Simulation summary

Q: What does r²SCAN with HSE06 band edges give for Cl at an interstitial site in ordered Ga$_{0.125}$Al$_{0.875}$N [#8] (ordered alloy) (remark: a lower state may be missing; not converged with the cell's size; such peaks were too low in GaN)?
A: The luminescence peak if a centre of charge -1 captures a hole radiatively is 2.13 eV.

Task: estimate the RPBE on r²SCAN geometries result for vacancy-mediated migration of Ir in NiSi [#62] (at a Ni lattice site with a paired Ni vacancy, cell axes ordered b < a < c) (remark: the same calculation in r2SCAN missed its lab check).
Answer: E$_{a}$ for diffusion at constant c$_{v}$ 2.62 eV

Q: What does RPBE//rev-vdW-DF2 give for the reaction Ir(C2H4)2(Cp)* → Ir(C2H4)2* + (Cp)* on Ir(111) precovered with 1.2 (Cp) per nm² (slab area 1.61 × 10⁻¹⁴ cm² per cell) (remark: any barrier to entering the layer is left out; DFT didn't follow the whole path)?
A: The energy of the activated complex relative to the reactant in the gas phase is 2.05 eV.

Task: estimate the ωB97M-V/C-PCM//B3LYP-D4 result for the Si–N bond-breaking reaction between H$_{2}$PO$_{4}$⁻ and a cluster mimicking silicon nitride (Si(NHSiH$_{3}$)$_{2}$(NH$_{2}$)-NH$_{2}$) under aqueous conditions (3 extra explicit H2O, [etchant] = 1 M, associative pathway) (remark: this method missed its lab check).
Answer: Gibbs free energy change from the isolated reactants to transition state 3 (silicon–nitrogen bond scission) at 25 °C 11.3 kJ/mol and Gibbs free energy of the product complex relative to the separated reactants at 25 °C -34.1 kJ/mol